DFT results

Task: estimate the PBEsol (partly with r2SCAN force constants) + T-matrix and Boltzmann transport result for a substitutional Sc impurity at the Si site (Sc$_\text{Si}$) in beta-Si$_3$N$_4$ (defects of charge -1 at 1×10²⁰ cm⁻³, no scattering by free electrons or holes, mean over crystal directions) (remark: the same calculation in r2SCAN missed its lab check on dopants that give free carriers; the defect's scattering is probably a little low; this method makes the pure crystal's conductivity far too high).
Answer: κ$_L$ (300 K, defect IFC perturbation only) 75.0 W/m·K

Task: estimate the PBEsol (partly with r2SCAN force constants) + T-matrix and Boltzmann transport result for a substitutional Zr impurity at the Zn site (Zr$_\text{Zn}$) in O1 Zn1 (defects of charge +2 at 1×10²⁰ cm⁻³, no scattering by free electrons or holes, mean over crystal directions) (remark: the same calculation in r2SCAN missed its lab check on dopants that give free carriers; the defect's scattering is probably a little low; the change in the bonds probably reaches beyond the atoms calculated).
Answer: κ$_L$ (300 K, defect IFC perturbation only) 30.3 W/m·K

Task: estimate the PBEsol (partly with r2SCAN force constants) + T-matrix and Boltzmann transport result for a substitutional La impurity at the C site (La$_\text{C}$) in 3C-SiC [F$\bar{4}$3m] (defect charge +3, La in a relaxed off-site position, scattering by free carriers excluded) (remark: the same calculation in r2SCAN missed its lab check on dopants that give free carriers; the defect's scattering is probably a little low; may not be converged in the phonon mesh; from a small supercell, whose images affect the defect strongly).
Answer: lattice thermal conductivity κ$_L$ (300 K, 1e17 defects/cm³) 478 W/m·K, phononic thermal conductivity at 300 K with 1 × 10¹⁸ defects per cubic centimeter 443 W/m·K, lattice thermal conductivity at 300 K for a defect concentration of 1 × 10¹⁹ cm⁻³ 308 W/m·K and κ$_{latt}$(300 K) at a defect concentration of 1×10²⁰ cm⁻³ 119 W/m·K

Q: What does PBEsol (partly with r2SCAN force constants) + T-matrix and Boltzmann transport give for Ru on Si's site in zinc-blende GeSi [F-43m] (ordered model, neutral, 1e20 defects/cm³) (remark: the same calculation in r2SCAN missed its lab check; from a small supercell, whose images affect the defect strongly; the real, disordered material conducts heat much less well)?
A: The κ$_L$ (300 K, defect mass perturbation only) is 61.3 W/m·K and the κ$_L$ (300 K, defect IFC perturbation only) is 72.3 W/m·K.

Task: estimate the PBEsol (partly with r2SCAN force constants) + T-matrix and Boltzmann transport result for a substitutional Ti impurity at the Ga site (Ti$_\text{Ga}$) in Ga1 N1 (1×10²⁰ cm⁻³ of defects in the +1 charge state, neglecting phonon-carrier scattering) (remark: the same calculation in r2SCAN missed its lab check on dopants that give free carriers; the defect's scattering is probably a little low; from a small supercell, whose images affect the defect strongly).
Answer: κ$_{lat}$ perpendicular to c at 300 K 170 W/m·K and lattice thermal conductivity along the c axis at 300 K 164 W/m·K

Task: estimate the HSE06 (partly with r2SCAN force constants) + T-matrix and Boltzmann transport result for a substitutional Cu impurity at the In site (Cu$_\text{In}$) in In1 P1 (charge state -2, free-carrier scattering neglected) (remark: the same calculation in r2SCAN missed its lab check on dopants that give free carriers; the defect's scattering is probably a little low; the change in the bonds probably reaches beyond the atoms calculated).
Answer: lattice thermal conductivity κ$_L$ (300 K, 1e17 defects/cm³) 71.7 W/m·K, phononic thermal conductivity at 300 K with 1 × 10¹⁸ defects per cubic centimeter 71.1 W/m·K, lattice thermal conductivity at 300 K for a defect concentration of 1 × 10¹⁹ cm⁻³ 66.4 W/m·K, κ$_{latt}$(300 K) at a defect concentration of 1×10²⁰ cm⁻³ 45.2 W/m·K and phonon thermal conductivity at 300 K and a defect density of 1 × 10²¹ cm⁻³ 20.1 W/m·K

Q: What does PBEsol (partly with r2SCAN force constants) + T-matrix and Boltzmann transport give for a substitutional Cu impurity at the Al site (Cu$_\text{Al}$) in corundum (Al$_2$O$_3$) (off-centre Cu configuration, q = -2, n$_{def}$ = 1 × 10^20 cm^-3, phonon–electron scattering omitted, directional avg.) (remark: the same calculation in r2SCAN missed its lab check on dopants that give free carriers; the defect's scattering is probably a little low; may not be converged in the phonon mesh)?
A: The κ$_L$ (300 K, defect IFC perturbation only) is 28.4 W/m·K.

Q: What does HSE06 (partly with r2SCAN force constants) + T-matrix and Boltzmann transport give for a substitutional Hf impurity at the In site (Hf$_\text{In}$) in bixbyite In$_2$O$_3$ (+1 charge state on the C2 indium site, excluding phonon scattering by free carriers) (remark: the same calculation in r2SCAN missed its lab check on dopants that give free carriers; the defect's scattering is probably a little low)?
A: The lattice thermal conductivity κ$_L$ (300 K, 1e17 defects/cm³) is 12.8 W/m·K, the phononic thermal conductivity at 300 K with 1 × 10¹⁸ defects per cubic centimeter is 12.8 W/m·K, the lattice thermal conductivity at 300 K for a defect concentration of 1 × 10¹⁹ cm⁻³ is 12.7 W/m·K, the κ$_{latt}$(300 K) at a defect concentration of 1×10²⁰ cm⁻³ is 12.2 W/m·K and the phonon thermal conductivity at 300 K and a defect density of 1 × 10²¹ cm⁻³ is 9.86 W/m·K.

Task: estimate the PBEsol (partly with r2SCAN force constants) + T-matrix and Boltzmann transport result for a substitutional N impurity at the O site (N$_\text{O}$) in Ga1 In1 O4 Zn1 [R3m] (1×10²⁰ cm⁻³ neutral defects on Ga3Zn1-coordinated oxygen sites of the ordered structure, 1 unpaired spin each) (remark: the same calculation in r2SCAN missed its lab check; leaves out scattering by the defect's spin or reorientation; the real, disordered material conducts heat much less well).
Answer: κ$_{lat}$ perpendicular to c at 300 K 24.6 W/m·K and lattice thermal conductivity along the c axis at 300 K 17.9 W/m·K

Q: What does HSE06 (partly with r2SCAN force constants) + T-matrix and Boltzmann transport give for Sc on Mg's site in MgO [Fm-3m] (charge +1, no free-carrier scattering, 1e20 defects/cm³) (remark: the same calculation in r2SCAN missed its lab check on dopants that give free carriers)?
A: The κ$_L$ (300 K, defect mass perturbation only) is 50.0 W/m·K.

Task: estimate the PBEsol (partly with r2SCAN force constants) + T-matrix and Boltzmann transport result for a substitutional Sn impurity at the As site (Sn$_\text{As}$) in As1 Ga1 (charge state -1, free-carrier scattering neglected) (remark: the same calculation in r2SCAN missed its lab check on dopants that give free carriers; the defect's scattering is probably a little low).
Answer: lattice thermal conductivity κ$_L$ (300 K, 1e17 defects/cm³) 35.9 W/m·K, phononic thermal conductivity at 300 K with 1 × 10¹⁸ defects per cubic centimeter 35.7 W/m·K, lattice thermal conductivity at 300 K for a defect concentration of 1 × 10¹⁹ cm⁻³ 33.8 W/m·K, κ$_{latt}$(300 K) at a defect concentration of 1×10²⁰ cm⁻³ 26.1 W/m·K and phonon thermal conductivity at 300 K and a defect density of 1 × 10²¹ cm⁻³ 14.7 W/m·K

Q: What does r2SCAN + T-matrix and Boltzmann transport give for a substitutional F impurity at the N site (F$_\text{N}$) in c-BN (charge state q = 0) (remark: this method missed its lab check; rough, as a distortion around the defect is nearly unstable)?
A: The lattice thermal conductivity κ$_L$ (300 K, 1e17 defects/cm³) is 811 W/m·K, the phononic thermal conductivity at 300 K with 1 × 10¹⁸ defects per cubic centimeter is 787 W/m·K, the lattice thermal conductivity at 300 K for a defect concentration of 1 × 10¹⁹ cm⁻³ is 660 W/m·K, the κ$_{latt}$(300 K) at a defect concentration of 1×10²⁰ cm⁻³ is 328 W/m·K and the phonon thermal conductivity at 300 K and a defect density of 1 × 10²¹ cm⁻³ is 94.6 W/m·K.

Q: What does PBEsol (partly with r2SCAN force constants) + T-matrix and Boltzmann transport give for a substitutional H dopant (H$_\text{C}$) in C [Fd$\bar{3}$m] (q = -1, spin moment 2 μB, H relaxed off-site, without phonon-carrier scattering) (remark: the same calculation in r2SCAN missed its lab check on dopants that give free carriers; leaves out scattering by the defect's spin or reorientation; from a small supercell, whose images affect the defect strongly)?
A: The lattice thermal conductivity κ$_L$ (300 K, 1e17 defects/cm³) is 2310 W/m·K, the phononic thermal conductivity at 300 K with 1 × 10¹⁸ defects per cubic centimeter is 2230 W/m·K, the lattice thermal conductivity at 300 K for a defect concentration of 1 × 10¹⁹ cm⁻³ is 1740 W/m·K, the κ$_{latt}$(300 K) at a defect concentration of 1×10²⁰ cm⁻³ is 816 W/m·K and the phonon thermal conductivity at 300 K and a defect density of 1 × 10²¹ cm⁻³ is 294 W/m·K.

Task: estimate the PBEsol (partly with r2SCAN force constants) + T-matrix and Boltzmann transport result for a vacancy on O's site in beta-Ga2O3 [C2/m] (threefold (two tetrahedral Ga neighbors) O site, neutral, 1e20 defects/cm³, axes b < c < a) (remark: the same calculation in r2SCAN missed its lab check; a lower structure may have been missed; this charge state may not be the stable one).
Answer: lattice thermal conductivity along the a axis at 300 K 11.4 W/m·K, lattice thermal conductivity along the b axis at 300 K 19.1 W/m·K and phonon thermal conductivity normal to the (001) plane at 300 K 15.0 W/m·K

Q: What does r2SCAN + T-matrix and Boltzmann transport give for a substitutional Co dopant (Co$_\text{Si}$) in Si (charge state -1, free-carrier scattering neglected) (remark: this method missed its lab check on dopants that give free carriers; rough, as it's largely extrapolated to long waves; rough, as its electronic state depends on the k-points; its structure depends on the supercell's size)?
A: The phonon thermal conductivity at 300 K and a defect density of 1 × 10²¹ cm⁻³ is 17.2 W/m·K.

Q: What does r2SCAN + T-matrix and Boltzmann transport give for Li on Al's site in zinc-blende AlAs [F-43m] (charge -2, no free-carrier scattering) (remark: this method missed its lab check on dopants that give free carriers; the defect's scattering is probably a little low; the change in the bonds probably reaches beyond the atoms calculated)?
A: The lattice thermal conductivity κ$_L$ (300 K, 1e17 defects/cm³) is 100 W/m·K, the phononic thermal conductivity at 300 K with 1 × 10¹⁸ defects per cubic centimeter is 97.7 W/m·K, the lattice thermal conductivity at 300 K for a defect concentration of 1 × 10¹⁹ cm⁻³ is 79.8 W/m·K, the κ$_{latt}$(300 K) at a defect concentration of 1×10²⁰ cm⁻³ is 39.5 W/m·K and the phonon thermal conductivity at 300 K and a defect density of 1 × 10²¹ cm⁻³ is 14.9 W/m·K.

Task: estimate the HSE06 (partly with r2SCAN force constants) + T-matrix and Boltzmann transport result for Sn on P's site in zinc-blende AlP [F-43m] (charge -1, no free-carrier scattering) (remark: the same calculation in r2SCAN missed its lab check on dopants that give free carriers; the defect's scattering is probably a little low).
Answer: lattice thermal conductivity κ$_L$ (300 K, 1e17 defects/cm³) 105 W/m·K, phononic thermal conductivity at 300 K with 1 × 10¹⁸ defects per cubic centimeter 99.5 W/m·K, lattice thermal conductivity at 300 K for a defect concentration of 1 × 10¹⁹ cm⁻³ 80.0 W/m·K, κ$_{latt}$(300 K) at a defect concentration of 1×10²⁰ cm⁻³ 42.6 W/m·K and phonon thermal conductivity at 300 K and a defect density of 1 × 10²¹ cm⁻³ 14.5 W/m·K

Task: estimate the PBEsol (partly with r2SCAN force constants) + T-matrix and Boltzmann transport result for a substitutional As impurity at the O site (As$_\text{O}$) in bromellite (BeO) (defects of charge -1 at 1×10²⁰ cm⁻³, no scattering by free electrons or holes, mean over crystal directions) (remark: the same calculation in r2SCAN missed its lab check on dopants that give free carriers; the defect's scattering is probably a little low; the change in the bonds probably reaches beyond the atoms calculated).
Answer: κ$_L$ (300 K, defect IFC perturbation only) 189 W/m·K

Q: What does HSE06 (partly with r2SCAN force constants) + T-matrix and Boltzmann transport give for Mo on Sn's site in rutile SnO2 [P42/mnm] (charge +2, no free-carrier scattering, 1e20 defects/cm³, averaged over directions) (remark: the same calculation in r2SCAN missed its lab check on dopants that give free carriers; the change in the bonds probably reaches beyond the atoms calculated)?
A: The κ$_L$ (300 K, defect mass perturbation only) is 46.9 W/m·K.

Task: estimate the PBEsol (partly with r2SCAN force constants) + T-matrix and Boltzmann transport result for a substitutional Mo impurity at the Al site (Mo$_\text{Al}$) in Al1 N1 (charge state +1, 2 unpaired electrons, free-carrier scattering neglected, directionally averaged) (remark: the same calculation in r2SCAN missed its lab check on dopants that give free carriers; the defect's scattering is probably a little low; leaves out scattering by the defect's spin or reorientation).
Answer: lattice thermal conductivity κ$_L$ (300 K, 1e17 defects/cm³) 311 W/m·K, phononic thermal conductivity at 300 K with 1 × 10¹⁸ defects per cubic centimeter 299 W/m·K, lattice thermal conductivity at 300 K for a defect concentration of 1 × 10¹⁹ cm⁻³ 240 W/m·K, κ$_{latt}$(300 K) at a defect concentration of 1×10²⁰ cm⁻³ 121 W/m·K and phonon thermal conductivity at 300 K and a defect density of 1 × 10²¹ cm⁻³ 37.1 W/m·K

Task: estimate the r2SCAN + T-matrix and Boltzmann transport result for a substitutional La impurity at the B site (La$_\text{B}$) in cubic BAs [F$\bar{4}$3m] (charge q = 0, with off-site relaxation of La, n$_{def}$ = 1×10²⁰ cm⁻³) (remark: this method missed its lab check; rough, as an atom is too loosely held to be harmonic; its structure depends on the supercell's size).
Answer: κ$_L$ (300 K, defect mass perturbation only) 133 W/m·K and κ$_L$ (300 K, defect IFC perturbation only) 89.9 W/m·K

Q: What does r2SCAN + T-matrix and Boltzmann transport give for As on B's site in zinc-blende BP [F-43m] (charge +2, no free-carrier scattering) (remark: this method missed its lab check on dopants that give free carriers)?
A: The lattice thermal conductivity κ$_L$ (300 K, 1e17 defects/cm³) is 468 W/m·K, the phononic thermal conductivity at 300 K with 1 × 10¹⁸ defects per cubic centimeter is 438 W/m·K, the lattice thermal conductivity at 300 K for a defect concentration of 1 × 10¹⁹ cm⁻³ is 331 W/m·K, the κ$_{latt}$(300 K) at a defect concentration of 1×10²⁰ cm⁻³ is 167 W/m·K and the phonon thermal conductivity at 300 K and a defect density of 1 × 10²¹ cm⁻³ is 57.0 W/m·K.